Formula  Case  Method  Remark  Result
film of MnIr(101) on LaRu₂(111)  -  r²SCAN+rVV10  -  work of separation per unit area 3.20 J/m^2; shortest nearest-neighbour distance across the interface 2.61 Å; V_CPD 2.13 eV
film of Sr₂Nb₅O₉(001) on SmRh(110)  -  r²SCAN+rVV10  -  work of separation per unit area 1.65 J/m^2; shortest nearest-neighbour distance across the interface 2.41 Å; V_CPD -0.57 eV
Si₀.₇Ta₀.₃O₁.₃₁N₀.₅₆–GaN interface  -  r²SCAN with hybrid band edges  a learned potential made the glass; this method failed a lab check: barrier for electrons  conduction band offset (insulator relative to the semiconductor) 1.927 eV
TaNi₃ on AlGaN₂(0001̄)  -  r2SCAN meta-GGA  -  specific interface energy γi 2.99 J/m^2
film of PdTe(101̄0) on cubic TaN(100)  -  r²SCAN+rVV10  -  work of separation per unit area 1.28 J/m^2; shortest nearest-neighbour distance across the interface 2.75 Å; V_CPD 1.79 eV
Bi on the shared Ge/Si sublattice at the interface of PtSi(110) with Si₀.₅Ge₀.₅(111)  1.25 × 10¹⁴ atoms per square centimeter  HSE06 hybrid DFT  the Fermi level reaches a band edge; a lone dopant may differ; an idealized interface; the same calculation in r2SCAN failed its lab check  electron Schottky barrier height 0.79 eV; valence-band Schottky barrier 0.13 eV
R-3m Pt3Te4(0001) on P21/c HfO2(10-1)  -  r²SCAN+rVV10  this method failed a lab check: work of separation  work of separation per unit area 0.51 J/m^2
P63/mmc Zr2InN(0001) on Pnna BiTaO4(010)  -  r²SCAN+rVV10  -  shortest nearest-neighbour distance across the interface 2.01 Å; interface dipole 1.75 eV
KLuS₂(101̄4) covered by PtCoO₂(011̄2)  -  r²SCAN+rVV10 with HSE06 band edges  this method failed a lab check: a barrier's change between two metals on one substrate  n-type barrier height 1.91 eV; p-type barrier height 1.37 eV
film of FeNi(001) on HfO₂(010) [Pbca]  -  r²SCAN+rVV10  this method failed a lab check: work of separation  work of separation per unit area 2.31 J/m^2
I4/mcm CoSn2(101) on P-3m1 AgScSe2(10-10)  -  r²SCAN+rVV10  this method failed a lab check: work of separation  work of separation per unit area 0.74 J/m^2
film of CuAl(112̄) on InOF(101)  -  r²SCAN+rVV10  this method failed a lab check: work of separation  work of separation per unit area 1.95 J/m^2
film of YPd₃(100) on CaHI(001)  -  r²SCAN+rVV10  -  shortest nearest-neighbour distance across the interface 2.84 Å; interface dipole 0.92 eV
Ga₂AsP(112) [zincblende (110)] covered by ZnSe(110), fit 2  -  r²SCAN+rVV10  not checked against measurements  valence band offset (film relative to the substrate) -0.68 eV; conduction band offset (film relative to the substrate) -0.29 eV
PtBi on 6H-SiC(0001̄)  -  r²SCAN with HSE06 band edges  this method failed its lab check  n-type barrier height 1.12 eV; p-type barrier height 1.79 eV
film of Cr₂AlC(0001) on BaBr₂(001)  -  r²SCAN+rVV10  -  shortest nearest-neighbour distance across the interface 2.58 Å; interface dipole 2.09 eV